We ran r2SCAN, of the electrons alone, at long wavelengths on BiTeBr (bismuth tellurium bromide) [Pnma, No. 62] and found that its birefringence is 0.772 and its index of refraction (n) is 3.291.
When NaAlSeS [Pna21] is calculated with r2SCAN, of the electrons alone, at long wavelengths, the birefringence is 0.052 and the index of refraction (n) is 1.996.
When ζ-divanadium pentoxide is calculated with r2SCAN, of the electrons alone, at long wavelengths, the birefringence is 0.420 and the index of refraction (n) is 2.260. In experiments on V2O5 (Pmmn), the refractive index is 2.42.
We ran r2SCAN, of the electrons alone, at long wavelengths on Pb<sub>2</sub>CaP<sub>2</sub> [P6<sub>3</sub>/mmc, No. 194] and found that its birefringence is 0.435 and its index of refraction (n) is 3.180.
When RbLuHfO4 [P2/m] is calculated with r2SCAN, of the electrons alone, at long wavelengths, the birefringence is 0.278 and the index of refraction (n) is 1.774.
We ran r2SCAN, of the electrons alone, at long wavelengths on alpha-PbO [P4/nmm] and found that its birefringence is 0.112 and its index of refraction (n) is 2.457. When PbO (P4/nmm) is measured, the size of the birefringence is 0.13 (litharge, at 671 nm, ordinary minus extraordinary index, Li light) and the refractive index is 2.665 (litharge).
We ran r2SCAN, of the electrons alone, at long wavelengths on PdNa<sub>2</sub>S<sub>2</sub> [Cmc2<sub>1</sub>, No. 36] and found that its birefringence is 0.907 and its index of refraction (n) is 2.477.
We ran r2SCAN, of the electrons alone on Be<sub>2</sub>ZnBr<sub>6</sub> [Pmm2, No. 25] and found that its birefringence is 0.086 and its index of refraction (n) is 1.841.